Simulation summary

We ran HSE06 ΔSCF on r²SCAN+rVV10 geometries on a surface Hf atom (bonded to 6 O and H, and to C of the adsorbate; 1.6 Å below the adsorbate-free surface's top heavy atom) beside intact adsorbed HfCp2Me2 on hydroxylated monoclinic HfO2(-111), with 2.3 terminal OH and 2.3 bridging OH per nm² (coverage 0.76 per nm²) (remark: its lab check passed, but had no case like this; its calibration, in a metal, may not carry over; less sure for a transition metal in a compound) and found that its Hf 4f7/2 BE (vs. E_vac of the adsorbate-free surface, one-point calibration to experiment) is 21.51 eV.
When a Hf atom (in a molecule with no bond to the surface; bonded to 3 N and 5 C) of intact adsorbed HfCp(NMe2)3 on (101)-oriented α-cristobalite SiO2 with surface concentrations of 2.4 × 10¹⁴ OSi(CH3)3/cm² and 2.4 × 10¹⁴ OH/cm² (θ = 0.61 nm⁻²) is calculated with r²SCAN ΔSCF on r²SCAN+rVV10 geometries (remark: its lab check passed, but had no case like this; one of several forms of this termination; its calibration, in a metal, may not carry over; less sure for a transition metal in a compound), the Hf 4f7/2 BE (vs. E_vac of the adsorbate-free surface, one-point calibration to experiment) is 19.74 eV.
When a Hf atom (bonded to 4 F, and to 2 O of the surface) of intact adsorbed HfF4 on hydroxylated (-111) face of monoclinic-phase ZrO2 bearing 4.5 bridging OH groups per square nanometer (θ = 0.75 nm⁻²) is calculated with PBEsol ΔSCF on r²SCAN+rVV10 geometries (remark: its lab check passed, but had no case like this; its calibration, in a metal, may not carry over; a bond of the surface opens; less sure for a transition metal in a compound), the Hf 4f7/2 BE (vs. E_vac of the adsorbate-free surface, one-point calibration to experiment) is 21.70 eV.